Simulation summary

Crystal & Space group & Case & Functional & Remark & Result \\
\hline
Cu2HfSe2Te & C2/m & (110) surface, 3.8 Å film & r2SCAN+rVV10 & - & CBM depth below vacuum 4.40 eV \\
thortveitite-type Sc₂Si₂O₇ & - & Sb(Sc) defect, with 25% antimony & M05 & - & theoretical largest gap near E_F 5.260 eV; theoretical E_LUMO − E_HOMO 5.260 eV \\
K₃Sb₂ & C2/c & Sr(K) defect (14-fold site), substituted fraction x = 1/18 & HSE & doubtful: the average over energy may be far from the value at the Fermi level itself, and can even change the other way & density of states within about 0.4 eV of the Fermi energy 0.541 states/eV per atom \\
MgYHgTl (110) surface & F4̄3m & 15.3 Å slab & HISS+SOC & doubtful: it includes the strain energy of another functional's geometry & E_surf 0.81 J m-2 \\
CuAu-type LiBi (110) surface & - & 21.3 Å slab & GGA-PBEsol & doubtful & E_surf 0.41 J m-2 \\
Ti₃Ag₃S₈ & R3̄m & Ti(Ag)⁰ defect (4-fold site), 28-site supercell, all Δμ = 0 relative to the elemental phases & BLYP & doubtful: it includes the strain energy of another functional's geometry & defect formation enthalpy ΔH_f -2.81 eV \\
Sc₄Ir₂PdZn & R3̄m & Pd(Zn)⁰ defect, 32-atom simulation cell & r²SCAN & - & avg. 1NN radial relaxation around the defect (+ outward, − inward) -0.010 Å; largest host-atom relaxation distance 0.017 Å \\
CrFeSi (110) surface & F4̄3m & 13.1 Å slab & HSE & - & theoretical band gap 0.00 eV \\
WAlO4 & C2/m & Se substituting for W, 1 in 6 & HSE & - & unit-cell edge length a 9.077 Å; unit cell dimension b 5.822 Å; unit cell dimension c 4.536 Å; average bond length at the dopant site (6 nearest neighbors) 2.046 Å; atomic volume change ΔΩ/Ω_0 1.432 % \\
Mg₂RhSi (101̄0) surface & P6₃/mmc & 7.2 Å slab & DFT-LDA & - & E_vac − E_F 3.97 eV \\
YPd₄Zn₈ & C2/m & Zn(Pd)⁰ defect, 26-atom simulation cell & r²SCAN & - & density of states within about 0.4 eV of the Fermi energy 0.416 states/eV per atom \\
Ag₂SbTe₂Se & Cmc2₁ & - & GGA-PBEsol & - & K_0 16 GPa \\
Ti₃Co₂Cu (110) surface & P4/mmm & 4.2 Å slab & GGA-PBEsol & - & E_surf 1.89 J m-2 \\
Nb₂W₂O₁₁ & R3̄m & ultrathin sheet, layer count 1 & HSE06+D3 & - & CBM depth below vacuum 6.29 eV \\
Nb₂RuSi₂ & C2/m & - & B3PW91 & doubtful & theoretical largest gap near E_F 0.637 eV; theoretical E_LUMO − E_HOMO 0.637 eV \\
MgCdZn₂O₄ & I4̄2m & V(Mg)⁰ defect, 32-site supercell, all Δμ = 0 relative to the elemental phases & HSE & doubtful: it includes the strain energy of another functional's geometry & defect formation enthalpy ΔH_f 9.22 eV \\
Ag₆TeO₈ & R3̄ & - & HSE & - & density of states within about 0.4 eV of the Fermi energy 0.316 states/eV per atom \\
Ag₄SiO₄ (001) surface & P4₂/n & 7.0 Å slab & HSE & - & theoretical minimum direct energy gap 1.397 eV \\
SrPb3Zr4Se12 & Pm & - & r²SCAN & - & hole eff. mass (directional harmonic avg.) 0.654 m_e \\
TaPd₂ & Immm & Co(Pd) defect, substituted fraction x = 1/18 & GGA-PBEsol & - & substitution energy 0.91 eV \\
Pb₅Sn₂S₇ & P1̄ & - & r²SCAN & doubtful: it includes the strain energy of another functional's geometry & E_form -0.58 eV/atom \\
HfRuGe & Cc & Bi(Ge) defect (next to 3 Hf and 6 Ru), substituted fraction x = 1/12 & vdW-DF-cx & - & density of states within about 0.4 eV of the Fermi energy 0.379 states/eV per atom \\
Cs₃LaI₆ & P4₂/m & Y(La) defect, substituted fraction x = 1/4 & r2SCAN+rVV10 & - & substitution energy 0.31 eV \\
LaCoSi₃ & I4mm & Sr(La) defect, substituted fraction x = 1/5 & r²SCAN & - & unit-cell edge length a 4.158 Å; unit cell dimension c 9.668 Å; average bond length at the dopant site (17 nearest neighbors) 3.190 Å; atomic volume change ΔΩ/Ω_0 -0.021 % \\
MnPd4Al5 & P4/mmm & (110) surface, 8.5 Å film & r²SCAN & - & net spin moment 0.34 μB per atom \\
Ga₅Al₃N₄P₄ & Pm & V(P)⁰ defect (site 3 of 4), 32-site supercell, all Δμ = 0 relative to the elemental phases & r²SCAN & - & defect formation enthalpy ΔH_f 2.32 eV \\
TaMoSi (101̄0) surface & P6̄2m & 11.9 Å slab & PET-OMat-S (machine-learned potential) & - & E_surf 2.59 J m-2 \\
Ru₆RhAl₇ & P4/mmm & - & GGA-PBEsol & - & density of states within about 0.4 eV of the Fermi energy 0.690 states/eV per atom \\
TiSn₃S₇Se & Pm & - & DFT-LDA & doubtful: it includes the strain energy of another functional's geometry & E_form -0.72 eV/atom \\
In₃Al₅PAs₇ & Cm & Al(As)⁰ defect (site 7 of 7), 48-site supercell, all Δμ = 0 relative to the elemental phases & GGA-PBEsol & - & defect formation enthalpy ΔH_f 3.56 eV \\
TiNb2Ru3 & P-3m1 & (10-10) surface, 11.4 Å film & r2SCAN+SOC & - & E_vac − E_F 3.89 eV \\
Ca₃CuN₂O & P4/mmm & - & GGA-PBEsol & - & density of states within about 0.2 eV of the Fermi energy 0.527 states/eV per atom; Hill shear modulus 55.86 GPa; modulus of elasticity (Hill average) 141.0 GPa; single-crystal elastic constant C11 161.1 GPa; single-crystal elastic constant C12 63.57 GPa; single-crystal elastic constant C13 50.44 GPa \\